First-principles data

Formula, Space group, System, Method, Remark, Result
a-InGaZnO (In:Ga:Zn = 5:1:6), -, "Ga atom (bonded to 4 O at 1.80 to 1.85 Å), quenched structure 7, no defects", r²SCAN, such values missed their lab check; a learned potential made the glass, quadrupole coupling C_Q of ⁷¹Ga -8.7 MHz; field-gradient asymmetry η 0.74
amorphous InGaO_x (In/Ga = 2/1), -, "O atom (of a hydroxyl; neighbours In at 2.03 Å (which has 4 O), In at 2.17 Å (6 O); H at 0.969 Å; 0.97 Å from the defect) at interstitial H (charge +1; as a hydroxyl; nearest metals In at 2.4 Å, In at 2.4 Å, In at 3.0 Å, Ga at 3.1 Å and Ga at 3.1 Å), 1 eV smearing, energy calibration from the experimental ZnO peak position", LAK with a full core hole on r2SCAN geometries, not checked against measurements; a learned potential made the glass, peak cross-section of the O K-edge absorption (1st of 3 peaks) 1.56 Mb; peak cross-section of the O K-edge absorption (2nd of 3 peaks) 0.84 Mb; peak cross-section of the O K-edge absorption (3rd of 3 peaks) 0.54 Mb
ZrO2 (polar orthorhombic Pca2₁) doped with La on 12.5% of the cation sublattice and charge-balanced by vacancies on 3.12% of O sites, -, "in-plane lattice fixed to the polar phase's (001) plane at -2% biaxial strain, most stable orientation of this phase, one Zr28La4O62 special quasirandom structure", r2SCAN+rVV10, the best-oriented polar phase is strongly distorted, volume per cation site 34.70 Å³; mean in-plane stress (positive if tensile) -5.1 GPa
AuAl2, "Fm-3m, No. 225", "freestanding 0.47-nm-diameter nanowire oriented along the [110] direction, 4 atoms/cell, cell formula Al3Au", PBEsol + non-self-consistent spin-orbit coupling on rescaled r2SCAN geometries, partly reconstructed from the ideal cut, density of states at the Fermi level 0.472 states/(eV atom)
a-InGaZnO4 terminated by OH at an areal density of 6.9 nm⁻², -, "band of the O-H stretch of OH bonded to Ga (one mode per cell) at the reacting site before the step O-H* + O-SiH3* → (O)2SiH2* + H2 (earlier: SiH3(NiPr2) binds at O-H and loses NiPr2 as HNiPr2), 1.2 nm² per periodic cell", GGA-PBEsol, "not checked against measurements; one small patch, and a learned potential made the glass; rough, from few k-points", "infrared intensity (per cell, summed over both in-plane directions) 41 km/mol"
polar orthorhombic (Pca21) HfO2 with Y on 12.5% of the cation sites and W on 6.25% of the cation sites, -, "stress-free, one quasi-random Hf26Y4W2O64 cell", r2SCAN+rVV10, -, effective coordination number of O 3.2; mean bond length of O 2.117 Å
"Si(111), with one F on each top Si atom", -, "B atom (in BCl2; bonded to 2 Cl, and to F of the surface) of reacted BCl3 (split into BCl2F (with F from the slab, with no bond to the surface) and Cl (on Si)), coverage 0.87 per nm²", HSE06 ΔSCF on r2SCAN+rVV10 geometries, "its lab check passed, but had no case like this; an idealized termination; other products may be lower", "core-level B 1s binding energy (from the vacuum level of the adsorbate-free surface, calibrated to one measured line) 199.89 eV"
reaction Ti(N(CH3)2)3(Cp)* → Ti(cyclo[CCHCHCHCH])(N(CH3)2)3* + H* on Si-terminated C54-TiSi2(111) precovered with 4.4 I per nm², -, slab cell with a surface area of 1.82 nm², harmonic transition-state theory on optB88-vdW//rev-vdW-DF2, "the same calculation in rev-vdW-DF2 missed its lab check on clean surfaces' barriers; the layer rearranges into a higher form than its reference, and a lower one may exist; may be too fast, as any rise to the separated fragments isn't counted", "log10 of the forward rate constant in s⁻¹ (200 °C) 0.3; log10 of the forward rate constant in s⁻¹ (300 °C) 2.1; log10 of the forward rate constant in s⁻¹ (400 °C) 3.4; log10 of the reaction probability per collision from the gas (300 °C, if the layer doesn't block it) -9.3"
dissociation step *CHCHCHCCH → *CHCCH + *C2H2 on the (110) facet of CoSi2 terminated by both Co and Si, -, -, harmonic transition-state theory on r2SCAN+rVV10//rev-vdW-DF2, the same calculation in rev-vdW-DF2 missed its lab check on barriers, "log10 of the forward rate constant in s⁻¹ (200 °C) -5.1; log10 of the forward rate constant in s⁻¹ (300 °C) -2.0; log10 of the forward rate constant in s⁻¹ (400 °C) 0.2; log10 of the backward rate constant in s⁻¹ (300 °C, per site at unit coverages) 3.5"
the intermediate in the aqueous cleavage of the Si-O bond of Si(OH)2-O in the ring Si(OH)2O(SiH2O)2 (a cluster model of strained SiO2) by OH⁻ with N(CH3)4⁺, -, "3 further explicit waters, etchant at 1 mol/L, its parts already together, associative path; at this point: adduct", B3LYP-D4/C-PCM, -, Si-O distance (bond to the leaving group) 1.683 Å
surface reaction CH3N(CH)NH2_ads → CH3NCH_ads + NH2_ads over W(110), -, -, harmonic transition-state theory on optB88-vdW//rev-vdW-DF2, the same calculation in rev-vdW-DF2 missed its lab check on barriers, "log10 of the forward rate constant in s⁻¹ (200 °C) 11.7; log10 of the forward rate constant in s⁻¹ (300 °C) 12.0; log10 of the forward rate constant in s⁻¹ (400 °C) 12.2; log10 of the backward rate constant in s⁻¹ (300 °C, per site at unit coverages) -10.7"
H3PO4-facilitated water attack on cluster-modeled SiGe (Ge(SiH3)2(OH)-SiH3) with Ge-Si bond rupture in an aqueous medium, -, "3 extra explicit H2O, [etchant] = 1 M, direct route, no adduct", ωB97M-V/SMD//B3LYP-D4, this method missed its lab check; the change with temperature is unreliable; ωB97M-V's barriers for Ge and SiGe are far above those from measured etch rates, "Gibbs energy barrier at 80 °C (largest rise from the reactants or any minimum reached first) 185.1 kJ/mol; log10 of the Eyring rate per bond in s⁻¹ (80 °C, 1 mol/L of etchant) -14.5; Gibbs energy barrier at 160 °C (largest rise from the reactants or any minimum reached first) 201.1 kJ/mol; log10 of the Eyring rate per bond in s⁻¹ (160 °C, 1 mol/L of etchant) -11.3"